single W adatom on the Si-terminated C11b WSi₂(001) surface, unreconstructed surface, lowest-energy termination by DFT (PBEsol) (remark: not checked against measurements; its lowest form is W on Si's site plus Si adatom; this ideal face wouldn't be stable in equilibrium; may not be converged with the cell's size) → effective formation energy E_f,eff at T = 300 °C, referenced to the stoichiometric bulk 1.40 eV